First-principles data

Crystal; System; Theory; Remark; log10(k/s⁻¹) from the adsorbed state at 250 °C
OH-terminated amorphous HfO2 (6.7 OH nm⁻²); "reaction [C5HF6O2]* + HfCl4 → Cl* + [C5HF6O2]HfCl3* at a full inhibitor layer of hexafluoroacetylacetone (enol) (bound by Hhfac + OH* → C5HO2F6* + H2O; 2.5 per nm²), less one molecule per cell,, 1.19 nm² supercell, gas pressure 10 Pa"; transition-state theory on ωB97M-V//r²SCAN+rVV10; "not checked against measurements; a lower path may exist; from a constrained structure, not a true saddle; one patch of a glass that a learned potential made; the reference layer relaxed to a lower form; the top may be a constrained point on the way into the layer; the top of the way in, as none of the reaction's own was located; with estimated vibrations"; 2.7
OH-terminated amorphous SiO2 (4.1 OH nm⁻²); "reaction O-[C3H9Si]* + Al(iBu)3 → O-Al(iBu)2* + [C3H9Si]iBu (Al(iBu)3 = triisobutylaluminium) at a full inhibitor layer of (dimethylamino)trimethylsilane (bound by SiMe3(NMe2) + H* → SiC3H9* + C2H7N; 2.8 per nm²), less one molecule per cell,, 1.45 nm² supercell, gas pressure 10 Pa"; transition-state theory on optB88-vdW//r²SCAN+rVV10; "not checked against measurements; one patch of a glass that a learned potential made; the slab has a lower form; with estimated vibrations"; -10.5
Ru(0001) (clean surface); "reaction [C2H3O2]* + Ru(acac)3 → acac* + [C2H3O2]Ru(acac)2* (Ru(acac)3 = tris(acetylacetonato)ruthenium) at a full inhibitor layer of acetic acid (bound by AcOH → C2H3O2* + ½ H2; 7.6 per nm²), 1.57 nm² supercell, gas pressure 10 Pa"; transition-state theory on rev-vdW-DF2//r²SCAN+rVV10; "not checked against measurements; a structure isn't fully relaxed; a surface atom is drawn up, over an unknown barrier; from a constrained structure, not a true saddle; its electronic state is in doubt; with estimated vibrations"; -52.2
Cu(110) (clean surface); "reaction Ru(tmm)(CO)3 → Ru(CO)3* + tmm* (Ru(tmm)(CO)3 = tricarbonyl(trimethylenemethane)ruthenium) at a full inhibitor layer of aniline (bound by aniline → C6H6N* + ½ H2; 3.7 per nm²), 1.08 nm² supercell, gas pressure 10 Pa"; transition-state theory on optB88-vdW//r²SCAN+rVV10; "not checked against measurements; a surface atom is drawn up, over an unknown barrier; from a constrained structure, not a true saddle; with estimated vibrations"; -26.4
W(110) (clean surface); "reaction HfCp(NMe2)3 → Hf(C5H5)(NMe2)2* + NMe2* (HfCp(NMe2)3 = (cyclopentadienyl)tris(dimethylamido)hafnium) at a full inhibitor layer of hexanethiol (bound by HexSH → C6H13S* + ½ H2; 6.1 per nm²), 1.48 nm² supercell, gas pressure 10 Pa"; transition-state theory on r²SCAN+rVV10; "not checked against measurements; a structure isn't fully relaxed; a surface atom is drawn up, over an unknown barrier; from a constrained structure, not a true saddle; with estimated vibrations"; -97.7